First-principles data

Crystal  Space group  Method  Remark  Formation energy [eV per atom]
Cs4AuI2Cl  P2/m  mBEEF  -  -1.60
MgPtPd2  P4/mmm  optB88-vdW  -  -0.49
Tl2SnPbS3  Cm  DFT (r2SCAN)  -  -0.52
L10 MnRh  P4/mmm  DFT (PBEsol)  -  -0.08
Cd7HgTe8  P3m1  DFT (r2SCAN)  -  -0.52
BaMgPdCd  R3m  MACE-MPA-0 (machine-learned potential)  -  -0.43
Ga5P2As2Sb  Imm2  DFT (PBEsol)  -  -0.27
BaSnPbO3  Cc  DFT (PBEsol)  -  -1.77
InGaNAs  Pm  hybrid DFT (HSE06)  doubtful: it includes the strain energy of another functional's geometry  0.04
InGa6P5As2  R3m  DFT (r2SCAN)  -  -0.46
Na4TlI5  Immm  PET-MAD-S 1.6 (machine-learned potential)  -  -1.45
Cd2Sn2PAs3  C2  hybrid DFT (HSE06)  -  -0.19